monoclinic As₂Se₃ [P2₁/c], I(Se), on the 4e site with 2 As neighbours at a mean 2.43 Å by r²SCAN+rVV10 -> I–As nearest-neighbour bond length for charge +1 2.67 Å, magnitude of the I displacement from its lattice site for defect charge +1 0.19 Å, I–As nearest-neighbour bond length for charge 0 2.68 Å, magnitude of the I displacement from its lattice site for defect charge 0 0.35 Å